Computed values

* bare Ru(0001), reaction Ru(dmbd)(CO)3 → Ru(dmbd)(CO)2* + CO* (Ru(dmbd)(CO)3 = tricarbonyl(2,3-dimethylbutadiene)ruthenium) at a full inhibitor layer of butanal (bound by butanal → C4H7O* + ½ H2; 3.8 per nm²), 1.57 nm² cell: r2SCAN+rVV10 (remark: an unconfirmed saddle; the inhibitors move aside, over an unknown barrier) Bader charge of the reacting C atom at the transition state 0.68 e
* bare Mo(110), reaction Mo(CO)6 → Mo(CO)5* + CO* at a full inhibitor layer of HCOOH (bound by HCOOH → CHO2* + ½ H2; 7.2 per nm²), less one molecule per cell,, 1.54 nm² cell: r2SCAN+rVV10 (remark: the inhibitors move aside, over an unknown barrier) Bader charge of the reacting C atom at the transition state 0.81 e
* bare W(110) surface, reaction Ru(tmm)(CO)3 → C7H5O3Ru* + H* (by C-H scission; Ru(tmm)(CO)3 = tricarbonyl(trimethylenemethane)ruthenium) at a full inhibitor layer of pyridine (bound by pyridine → C5H4N* + ½ H2; 4.7 per nm²), A = 1.48 nm² per cell: r2SCAN+rVV10 (remark: the inhibitors move aside, over an unknown barrier) Bader charge of the reacting C atom at the transition state -0.57 e, Bader charge of the reacting H atom at the transition state -0.10 e
* bare Cu(100), etch step CH3F(g) → CH3 (on 2 Cu) + F (on 2 Cu) (CH3F breaking its C-F bond), 1.01 nm² cell: r2SCAN+rVV10 Bader charge of the reacting C atom at the transition state 0.07 e, Bader charge of the reacting F atom at the transition state -0.67 e
* OH-terminated SiO₂(101) (α-cristobalite, single silanols, 4.9 OH nm⁻²), etch step (*CH2)SiF2(CH3) + H2O(g) → *CH3 + SiF2(CH3)(OH)(g) (H2O breaking the last Si-C back bond), simulation cell of 1.63 nm²: r2SCAN+rVV10 (remark: charges from the smooth valence density) Bader charge of the reacting C atom at the transition state -1.28 e, Bader charge of the reacting Si atom at the transition state 3.04 e, Bader charge of the reacting O atom at the transition state -1.41 e, Bader charge of the reacting H atom at the transition state 0.54 e